Task: estimate the rev-vdW-DF2 result for the Al(N(CH3)2)2(Me-amd) adsorbate on the (Al,Ir)-terminated IrAl(110) slab (Me-amd: N,N'-dimethylacetamidinate) (remark: this method missed its lab check on binding energies).
Answer: harmonic-oscillator adsorption free energy at 10 Pa, 200 °C -0.88 eV, harmonic-oscillator adsorption free energy at 10 Pa, 300 °C -0.48 eV and harmonic-oscillator adsorption free energy at 10 Pa, 400 °C -0.08 eV

Q: What does HSE06 on r²SCAN geometries give for an ordered alloy with Bi on 1 of 16 Si sites in Si (Fd-3m) (neutral Si15Bi cell of symmetry F-43m, in shear on (111) along [11-2], other stresses relaxed) (remark: on a coarse k-mesh that may miss the band edges)?
A: The band gap at the r2SCAN peak stress (highest occupied to lowest unoccupied level, zero if the solute adds carriers) is 0.00 eV.